gaseous ReOF3, name: trifluorooxorhenium / binary-encounter-Bethe (BEB) theory on Hartree-Fock orbitals with an ωB97M-V threshold (remark: not checked against measurements) / total electron ionization cross section at 12 eV 0.0485 Å²
gaseous MoO2Cl2(thf), name: dichlorodioxo(tetrahydrofuran)molybdenum / binary-encounter-Bethe (BEB) theory on G0W0 levels//ωB97X-D3(BJ) (remark: not checked against measurements) / total electron ionization cross section at 12 eV 0.225 Å² / total electron ionization cross section at 15 eV 2.64 Å² / total electron ionization cross section at 20 eV 8.30 Å² / total electron ionization cross section at 30 eV 16.7 Å² / total electron ionization cross section at 50 eV 24.0 Å² / total electron ionization cross section at 70 eV 26.0 Å²